Compound, Space group, Case, Method, Remark, Result
zinc-blende GaN, -, uniaxial strain ε = +1% along [111], MACE-MPA-0 (machine-learned potential), -, "energy relative to the unstrained cell 1.244 meV/atom; uniaxial stress, positive in tension 3.413 GPa"
GaAlSb2, P3m1, +1% uniaxial strain along [1-100], LDA, -, "energy relative to the unstrained cell 0.718 meV/atom; uniaxial stress, positive in tension 0.846 GPa"
Pb2SnS2Se, Imm2, "+3% biaxial strain in the (001) plane, other dimensions held", LDA, -, "energy relative to the unstrained cell 19.27 meV/atom; mean in-plane stress, positive in tension 3.811 GPa"
MoNbTa2P4, P3m1, biaxially strained by +1.5% in the (0001) plane, PET-OMAD-S (machine-learned potential), -, "energy relative to the unstrained cell 4.851 meV/atom; mean in-plane stress, positive in tension 3.370 GPa"
Ni7PdCoFe3, Pmm2, "(001)-plane biaxial strain: +1.5%, cell clamped out of plane", PET-OMat-S (machine-learned potential), -, "energy relative to the unstrained cell 5.463 meV/atom; mean in-plane stress, positive in tension 5.205 GPa"
ordered Cd0.5Zn0.5Te, R3m, "(0001)-plane biaxial strain: -2.25%, cell clamped out of plane", LDA, -, "energy relative to the unstrained cell 11.25 meV/atom; mean in-plane stress, positive in tension -2.815 GPa"
Hf2SSe3, P3m1, -0.5% biaxial strain in the (0001) plane, PBE+D3(BJ), -, "energy relative to the unstrained cell 0.551 meV/atom; mean in-plane stress, positive in tension -0.749 GPa"
AlGa2N3, P3m1, "uniaxial [11-20] strain of +3%, laterally clamped", CHGNet 0.3.0 (machine-learned potential), -, "energy relative to the unstrained cell 8.399 meV/atom; uniaxial stress, positive in tension 7.841 GPa"
w-AlN, -, "(0001)-plane biaxial strain: +1.5%, cell clamped out of plane", LDA, -, "energy relative to the unstrained cell 7.266 meV/atom; mean in-plane stress, positive in tension 7.412 GPa"
ordered ZnSe0.4Te0.6, I-4m2, uniaxial strain ε = +3% along [001], PBE, -, "energy relative to the unstrained cell 3.046 meV/atom; uniaxial stress, positive in tension 1.303 GPa"
FeBiO3, R3c, biaxially strained by -1.5% in the (0001) plane, PET-OMat-S (machine-learned potential), not the ground state, "energy relative to the unstrained cell 5.331 meV/atom; mean in-plane stress, positive in tension -4.472 GPa"
WV, Cmmm, biaxially strained by +2% in the (001) plane, MACE-MPA-0 (machine-learned potential), -, "energy relative to the unstrained cell 15.93 meV/atom; mean in-plane stress, positive in tension 8.319 GPa"